Computed values

## Cu2Al3 in P-3m1, In substituting for Cu, 1 in 12
WC results
average DOS within approximately ±0.4 eV of the Fermi level: 0.307 states/eV per atom

## Ta4NbC5 in C2/m
LAK results
average DOS within approximately ±0.4 eV of the Fermi level: 0.310 states/eV per atom

## KRbCrF6 in F-43m
DFT-PBE results
remark: doubtful
average DOS within approximately ±0.4 eV of the Fermi level: 0.424 states/eV per atom
spin polarization near E_F: 100 %

## Hf4ZrTi2IrSi8 in Pm, substitutional Na impurity at the Hf site (NaHf) (site 3 of 4), 25% Na doping
vdW-DF-cx results
average DOS within approximately ±0.4 eV of the Fermi level: 0.398 states/eV per atom

## In2AlNAs2 in Imm2
DFT-r2SCAN results
average DOS within approximately ±0.4 eV of the Fermi level: 0.060 states/eV per atom

## Nb2Se3Te in P3m1, neutral missing Se atom (VSe) (site 1 of 3), (0001)-oriented, in-plane biaxial strain of +1%, supercell size 24 atoms
DFT (LDA) results
remark: doubtful
average DOS within approximately ±0.4 eV of the Fermi level: 0.579 states/eV per atom

## WGeSi in Amm2
r2SCAN+SOC results
average DOS within approximately ±0.4 eV of the Fermi level: 0.165 states/eV per atom

## PtPb in P63/mmc, (11-20) surface, 8.6 Å film
DFT-PBEsol results
average DOS within approximately ±0.4 eV of the Fermi level: 0.488 states/eV per atom

## In2AlNSb2 in P3m1
LAK results
average DOS within approximately ±0.4 eV of the Fermi level: 0.154 states/eV per atom

## ZrTi2C in P63/mmc
DFT-PBE results
average DOS within approximately ±0.4 eV of the Fermi level: 0.820 states/eV per atom

## Hf2Ta3C5 in R-3m, substitutional O impurity at the C site (OC) (site 2 of 3), 20% O doping
BLYP results
average DOS within approximately ±0.4 eV of the Fermi level: 0.362 states/eV per atom

## Mo3ReTe8 in Pmm2, neutral Mo-on-Te antisite defect (MoTe) (site 4 of 4), supercell size: 24 atoms
rVV10 results
average DOS within approximately ±0.4 eV of the Fermi level: 0.473 states/eV per atom

## Hf2CN in P-1, substitutional Ta impurity at the Hf site (TaHf) (next to 2 C and 4 N), 1 in every 16 substituted
DFT (LDA) results
average DOS within approximately ±0.4 eV of the Fermi level: 0.240 states/eV per atom

## C54 TiSi2, substitutional vanadium impurity at the Ti site, 12.5% V doping
DFT-PBE results
average DOS within approximately ±0.4 eV of the Fermi level: 0.340 states/eV per atom

## KMo2AgC2 in P-6m2, neutral missing C atom (VC), supercell size: 24 atoms
DFT-PBE results
average DOS within approximately ±0.4 eV of the Fermi level: 0.679 states/eV per atom

## TiTaCN in R3m, substitutional Bi impurity at the Ta site (BiTa), 1 in every 7 substituted
r2SCAN+D3(BJ)-ATM results
average DOS within approximately ±0.4 eV of the Fermi level: 0.301 states/eV per atom

## TiVSi4 in Amm2, W substituting for V, 1 in 6
DFT-PBEsol results
average DOS within approximately ±0.4 eV of the Fermi level: 0.519 states/eV per atom

## ScTaGe2Te2 in P4mm, substitutional Si impurity at the Ge site (SiGe), 1 in every 8 substituted
DFT-PBEsol results
average DOS within approximately ±0.4 eV of the Fermi level: 0.320 states/eV per atom

## W4Ni in Fmmm
DFT-r2SCAN results
average DOS within approximately ±0.4 eV of the Fermi level: 0.546 states/eV per atom

## Ru3Pt in Pmm2
rev-vdW-DF2 results
average DOS within approximately ±0.4 eV of the Fermi level: 1.106 states/eV per atom

## TiNi3As4 in P-3m1
DFT-PBE results
average DOS within approximately ±0.4 eV of the Fermi level: 0.509 states/eV per atom

## NbWS3Se in P3m1, neutral H interstitial defect (H_i), supercell size: 24 atoms
PBE+D3(BJ) results
average DOS within approximately ±0.4 eV of the Fermi level: 0.280 states/eV per atom

## γ-PtBi2, substitutional Pb impurity at the Bi site (PbBi) (site 1 of 3), 16.7% Pb doping
MS2 results
average DOS within approximately ±0.4 eV of the Fermi level: 0.412 states/eV per atom

## MnBiFe2O6 in R3
DFT-PBEsol results
remark: not the ground state
average DOS within approximately ±0.4 eV of the Fermi level: 0.539 states/eV per atom
spin polarization near E_F: -63.49 %
highest spin magnetic moment among all atomic sites: 3.757 Bohr magnetons